{"formula": "MgZn3Te4", "sg": "Pm", "xc": "PBEsol", "remark": "without LO-TO splitting", "top zone-centre optical mode [1/cm]": 269}
{"formula": "NiRh2W", "sg": "I4/mmm", "xc": "HSE06", "remark": "without LO-TO splitting", "top zone-centre optical mode [1/cm]": 242}
{"formula": "Br5NiTl2", "sg": "I4mm", "xc": "SevenNet-l3i5 (machine-learned potential)", "remark": "doubtful: it relaxed to a cell whose proportions differ from the given one's by over 8%; without LO-TO splitting", "top zone-centre optical mode [1/cm]": 236}
{"formula": "Sr4Te3", "sg": "R-3m", "case": "at 2 GPa", "xc": "PET-OMat-S+D3(BJ) (machine-learned potential)", "remark": "without LO-TO splitting", "top zone-centre optical mode [1/cm]": 159}